DFT results

Crystal & System & Theory & Remark & Zn 2p3/2 BE shift from the substrate signal [eV] \\
\hline
bare amorphous InGaZnO4 & surface Zn atom (bonded to 3 O, and to F of the adsorbate; 1.6 Å below the adsorbate-free surface's top heavy atom) beside reacted NF3 (split into NO (with O from the slab, on O), F (on In and Zn) and 2 × F (on Ga)), coverage 0.86 per nm² & HSE06 ΔSCF on r2SCAN+rVV10 geometries & its lab check passed, but had no case like this; one small patch, and a learned potential made the glass; other products may be lower & 0.99 \\
hydroxyl-terminated wurtzite ZnO(0001) with bridging OH at a surface density of 5.6 nm⁻² & surface Zn atom (bonded to 3 O, and to N of the adsorbate; 1.1 Å below the adsorbate-free surface's top heavy atom) beside the adsorbed product of the step O-H* + Hf(NMe2)4 → O-Hf(NMe2)3* + HNMe2, θ = 0.92 nm⁻² & HSE06 ΔSCF on r2SCAN+rVV10 geometries & its lab check passed, but had no case like this; the slab has an unscreened polarization field; the slab's own field lowers the top's lines by roughly 0.2 eV against the substrate's; the product may have lower forms & 0.22 \\